Computed values

With rev-vdW-DF2//r2SCAN+rVV10, we obtain for the etch step (*O)TiF3 + HF(g) + H2O(g) → *OH + H2O(g) + TiF4(g) (HF breaking the last Ti-O back bond, with H2O as the proton's relay; once the site has reacted with 2 HF; Ti in place of the reacting Si atom; the site also has a dative bond to *OH) on α-cristobalite SiO2(101) with 4.9 single silanols per nm² (1.63 nm² cell) (remark: not checked against measurements) a co-adsorption energy of both molecules before reaction (negative if bound) of -1.13 eV, a reaction energy (from the separated reactants to the separated products) of 0.16 eV, a reaction energy (from the separated reactants to the separated products, at the best site found) of 0.08 eV, a reaction energy (from the separated reactants to the adsorbed products, before desorption) of -1.44 eV and a desorption energy of both gaseous products of 1.60 eV.
With RPBE//r2SCAN+rVV10, we obtain for the etch step (*Si)2(*SiCl)SiCl + H2O(g) + H2O(g) → (*Si)2(*SiCl)Si(OH) + HCl(g) + H2O(g) (H2O replacing Cl, with a second H2O as the proton's relay) on chlorine-passivated Si(100)-2×1 surface with one chlorine atom on each dimer atom (simulation cell of 1.18 nm²) (remark: not checked against measurements) a co-adsorption energy of both molecules before reaction (negative if bound) of 0.65 eV, a reaction energy (from the separated reactants to the separated products) of 0.07 eV, a reaction energy (from the separated reactants to the adsorbed products, before desorption) of -0.11 eV and a desorption energy of both gaseous products of 0.17 eV.